First-principles data

r2SCAN meta-GGA predicts that a GaN channel with an a-Sc0.7Nb0.3O1.8 dielectric (remark: a learned potential made the glass) has an insulator density of 3.78 g/cm3 and an electronic dielectric constant of the gate insulator of 3.98. r2SCAN meta-GGA predicts that amorphous Ho0.7Si0.3O1.41N0.16 on GaN (remark: a learned potential made the glass) has an insulator density of 6.87 g/cm3 and an electronic dielectric constant of the gate insulator of 3.48. r2SCAN meta-GGA gives a GaN channel with an a-Si0.6Nb0.4O1.6N0.4 dielectric (remark: a learned potential made the glass) an insulator density of 3.06 g/cm3 and an electronic dielectric constant of the gate insulator of 3.27. r2SCAN meta-GGA gives a GaN channel with an a-Zr0.7Al0.3O1.59N0.18 dielectric (remark: a learned potential made the glass) an insulator density of 4.70 g/cm3 and an electronic dielectric constant of the gate insulator of 4.31.